Compound & Space group & System & Method & Remark & Result \\
\hline
Zn3PtPd3Mn & Pmmm & - & DFT (PBEsol) & - & density of states within about 0.4 eV of the Fermi level 0.286 states/eV per atom; spin polarisation near the Fermi level -15.81 %; shear modulus (Hill average) 66.54 GPa; Young's modulus (Hill average) 176.9 GPa; highest zone-centre vibration of the computed cell 233.8 cm⁻¹; largest spin moment on one atom 3.893 μB \\
Al5PtTi & P4/mmm & substitutional Si on the Al site (12-fold site), 1 of 20 replaced & hybrid DFT (HSE06) & - & density of states within about 0.4 eV of the Fermi level 0.370 states/eV per atom \\
NiMg11Sr & P-1 & neutral interstitial Ni, 26 atoms per supercell & DFT (r2SCAN) & - & density of states within about 0.4 eV of the Fermi level 0.462 states/eV per atom \\
Cu4LaCa2Si4 & C2/m & substitutional Ag on the Cu site (3-fold site), 1 of 12 replaced & hybrid DFT (HSE06) & - & density of states within about 0.4 eV of the Fermi level 0.353 states/eV per atom \\
NiZnMg2O4 & Pm & - & PBEsol+SOC & - & density of states within about 0.4 eV of the Fermi level 0.284 states/eV per atom; largest spin moment on one atom 1.506 μB; largest orbital moment on one atom, in size 0.200 μB \\
Yb3Si5 & P31m & substitutional In on the Si site (3-fold site), 1 of 15 replaced & optB86b-vdW & doubtful & density of states within about 0.4 eV of the Fermi level 0.417 states/eV per atom \\
Co3FeYB & P6/mmm & substitutional Al on the B site, 1 of 6 replaced & r2SCAN+rVV10 & - & density of states within about 0.4 eV of the Fermi level 0.686 states/eV per atom; spin polarisation near the Fermi level -44.81 %; net spin moment of the cell 33.53 μB; largest spin moment on one atom 2.952 μB \\
Co2Al5 & P63/mmc & Sn substituting for Al (next to 10 Al and 3 Co), 1 in 20 & DFT-LDA & - & density of states within about 0.4 eV of the Fermi level 0.292 states/eV per atom \\
SnCu2SrSb2 & P-3m1 & neutral Cu vacancy, 24 atoms per supercell & hybrid DFT (HSE06) & - & density of states within about 0.4 eV of the Fermi level 0.193 states/eV per atom \\
Al4Au3La2Ge & P-4m2 & neutral interstitial Ge, 30 atoms per supercell & hybrid DFT (HSE06) & - & density of states within about 0.4 eV of the Fermi level 0.253 states/eV per atom \\
SnGeSe4 & - & Sb substituting for Sn in a sheet, 25% Sb & DFT (r2SCAN) & - & density of states within about 0.4 eV of the Fermi level 0.182 states/eV per atom \\
SnCo2Hf4Sb & P-1 & - & hybrid DFT (HSE06) & - & density of states within about 0.4 eV of the Fermi level 0.478 states/eV per atom \\
Ti4MgCaO8 & Amm2 & - & GFN1-xTB (tight binding) & - & density of states within about 0.4 eV of the Fermi level 0.963 states/eV per atom; shear modulus (Hill average) 79.45 GPa; Young's modulus (Hill average) 201.9 GPa; highest zone-centre vibration of the computed cell 665.2 cm⁻¹; Poisson's ratio (Hill average) 0.271; longitudinal speed of sound in a polycrystal 6.736 km/s \\
SnMo2WS8 & P3m1 & - & HSEsol & - & density of states within about 0.4 eV of the Fermi level 0.022 states/eV per atom \\
Mo13Ta2 & P-1 & neutral Mo vacancy (site 4 of 7), 30 atoms per supercell & GAM & - & density of states within about 0.4 eV of the Fermi level 0.616 states/eV per atom \\
Nb3Si2 & P4/mbm & Ta substituting for Nb (6-fold site), 1 in 18 & optPBE-vdW & - & density of states within about 0.4 eV of the Fermi level 0.595 states/eV per atom \\